BaLa2ZnO5 [I4/mcm], interstitial Ag
functional: r²SCAN
Ag binding energy (one added atom): -4.39 eV
change in cell volume induced by one extra silver atom: 34.4 Å^3
Δμ_tot of the cell upon incorporation of a single Ag atom: 1 Bohr magnetons